{"formula": "SnLa2", "sg": "P63/mmc", "xc": "PBEsol", "remark": "doubtful: it includes the strain energy of another functional's geometry", "formation energy per atom [eV/atom]": -0.6}
{"formula": "Al4CuRu(100)", "sg": "P4/nmm", "case": "8.3 Å thick layer", "xc": "WC", "density of electronic states g(E) within roughly 0.2 eV on either side of the Fermi level [states/eV per atom]": 0.392}
{"formula": "ordered GaTe0.5Se0.5", "sg": "P-3m1", "case": "sheet, 3 layers thick", "xc": "LAK", "remark": "doubtful", "ionisation energy [eV]": 5.0}
{"formula": "WS2", "case": "sheet", "xc": "revPBE", "CBM depth below vacuum [eV]": 3.7}
{"formula": "Fe4SrSb12", "sg": "Im-3", "xc": "PBE", "remark": "doubtful", "density of electronic states g(E) within roughly 0.4 eV on either side of the Fermi level [states/eV per atom]": 0.523, "spin polarisation near the Fermi level [%]": -63.75}
{"formula": "ordered Sn0.25Ge0.25Si0.5O2", "sg": "P1", "xc": "MACE-MPA-0+D3(BJ) (machine-learned potential)", "compression modulus [GPa]": 16}
{"formula": "pseudobrookite-type Ti3O5", "xc": "r²SCAN", "magnetization M [μB/atom]": 0.3}
{"formula": "NbO", "sg": "Pm-3m", "lab value": "formation enthalpy -405.8 kJ/mol (298 K)", "xc": "PBEsol", "formation energy per atom [eV/atom]": -2.1}
{"formula": "Zn5MgS3Te3", "sg": "Pm", "xc": "HSE06", "calculated maximum bandgap in the neighbourhood of the Fermi energy [eV]": 1.735, "calculated electronic gap between occupied and empty levels [eV]": 1.735}
{"formula": "MoTaCN", "sg": "R3m", "xc": "PBEsol", "a [Å]": 3.106, "unit cell dimension c [Å]": 15.30}
{"formula": "HfZrTi2O8", "sg": "I-4", "case": "neutral O vacancy (site 1 of 2), 24-atom cell, from the pure elements", "xc": "SevenNet-l3i5 (machine-learned potential)", "E_form [eV]": 5.6}
{"formula": "InI", "case": "(001) film, roughly 12 angstroms thick", "xc": "HSEsol", "CBM depth below vacuum [eV]": 3.6}
{"formula": "W2RuZr3Si3(010)", "sg": "Amm2", "case": "12.2 Å thick layer", "xc": "PBE", "surface energy per unit area [J m-2]": 2.6}
{"formula": "ordered Hf0.25Zr0.75Se1.75S0.25", "sg": "C2", "xc": "LDA", "formation energy per atom [eV/atom]": -1.3}
{"formula": "B2CTe", "sg": "R3m", "case": "sheet, 3 layers thick", "xc": "LDA", "density of electronic states g(E) within roughly 0.2 eV on either side of the Fermi level [states/eV per atom]": 0.222}
{"formula": "NaLi7HfO6", "sg": "P1", "xc": "PBEsol", "average distance from Na to its 4 nearest neighbors [Å]": 2.204}
{"formula": "fergusonite YNbO4", "sg": "C2/c", "case": "neutral O vacancy (3-fold site), 24-atom cell, from the pure elements", "xc": "MACE-MPA-0+D3(BJ) (machine-learned potential)", "E_form [eV]": 5.9}
{"formula": "defect chalcopyrite Ga2ZnS4", "sg": "I-4", "case": "cadmium dopant on a gallium site (site 1 of 2), 1 out of 10", "xc": "PBEsol", "calculated maximum bandgap in the neighbourhood of the Fermi energy [eV]": 2.059, "calculated electronic gap between occupied and empty levels [eV]": 0.000}
{"formula": "IrRu", "sg": "R-3m", "case": "nickel dopant on a ruthenium site, 1 out of 16", "xc": "r²SCAN", "substitutional energy [eV]": 0.3}
{"formula": "WHfC", "sg": "P3m1", "xc": "r²SCAN", "volume [Å³ per atom]": 14}
{"formula": "MoWO6", "sg": "P4mm", "case": "neutral W vacancy, 32-atom cell", "xc": "PBE", "average displacement of first-nearest-neighbor atoms away from the defect site [Å]": -0.005, "maximum displacement of a host atom from its unrelaxed position [Å]": 0.283}
{"formula": "FeCo", "case": "(110) film, t ≈ 10 Å, outermost Fe atoms replaced with Mo", "xc": "PBE", "density of electronic states g(E) within roughly 0.2 eV on either side of the Fermi level [states/eV per atom]": 1.130, "spin polarisation near the Fermi level [%]": -15.28, "highest spin magnetic moment among all atomic sites [μB]": 2.724}
{"formula": "ilmenite-type NbNaO3(10-11)", "case": "17.9 Å thick layer", "xc": "r²SCAN", "ionisation energy [eV]": 6.8}
{"formula": "AuCu3-type YSn3", "sg": "Pm-3m", "case": "neutral Sn interstitial, 32-atom cell", "xc": "revTPSS", "density of electronic states g(E) within roughly 0.4 eV on either side of the Fermi level [states/eV per atom]": 0.525}